At the HSE12 level, In_Zn in a sheet of tin zinc sulfide (SnZnS₂) (1-in-8 replacement) (remark: doubtful) shows a calculated largest E_g near the Fermi energy of 1.051 eV.

At the r2SCAN level, a neutral H interstitial in Sc4AsSb3 [Cmmm] (32-atom cell) shows a maximum host-atom displacement of 0.204 Å.

At the LAK level, N substituting for C (next to 3 Hf and 3 V) in Hf2VC3 [P-3m1] (1 in 12) shows a DOS near E_F (about ±0.4 eV) of 0.317 states/eV per atom.

At the vdW-DF-C09 level, Sb_Bi in Pd₅ZnBi intermetallic [P4/mmm] (1-in-4 replacement) (remark: doubtful: it includes the strain energy of another functional's geometry) shows an energy of substitution of -0.56 eV.

At the r2SCAN level, the (010) facet of strontium copper cobalt fluoride (SrCuCo₂F₈) [Cmmm] (10.8 Å thick layer) shows an electron affinity (EA) of 5.64 eV.

According to HSE06, Hf2MnIr [P4/mmm] (remark: doubtful) has a DOS near E_F (about ±0.2 eV) of 0.205 states/eV per atom and a mean Fermi velocity ⟨v_F⟩ of 4.448 10⁵ m/s.

At the HSE06 level, the (010) surface of CdZn2Se3 [Cc] (6.1 Å film) shows an electron affinity (EA) of 3.52 eV.

At the WC level, Zn substituting for Ga (site 3 of 4) in Ga4B3As7 [Cm] (1 in 12) shows a calculated gap between the highest occupied and lowest unoccupied levels of 0.000 eV.

According to v2-sregTM, the (100) surface of Ta3WMo2 [Cmmm] (11.5 Å film) has a workfunction of 4.85 eV.

At the mBEEF level, neutral V_Cl in CuH₃NCl [I2₁3] (periodic cell with 48 atoms) shows a net spin magnetization integrated over the cell of 1.001 μ_B and a maximum local spin moment of 0.217 μ_B.

According to r2SCAN, Zn2NI [Pnma] has a volume per atom of 19.8 Å^3/atom.

At the LDA level, CsRbH₂Cl₄ [I422] shows a calculated minimum direct energy gap of 4.934 eV.

At the optB86b-vdW level, Zn_Cu (next to 2 Cu and 10 Pt) in Pt₂Cu intermetallic [C2/m] (25% Zn substitution) shows a DOS near E_F (about ±0.4 eV) of 0.793 states/eV per atom.

According to PBEsol, LaNiSiN [P4/nmm] (remark: without LO-TO splitting) has a highest Γ-point phonon frequency of 742 cm-1.

At the HSE06 level, the (001) surface of InNbO4 [P2/c] (5.1 Å film) shows a calculated band-gap energy of 4.24 eV.

According to HSEsol, Heusler Co2MnGa [Fm-3m] has a DOS near E_F (about ±0.4 eV) of 0.590 states/eV per atom, a spin polarisation of the electronic states near the Fermi level of -49.56 % and a maximum local spin moment of 3.571 μ_B. As measured, it has an ordered moment of 3 μB (L21, for Mn).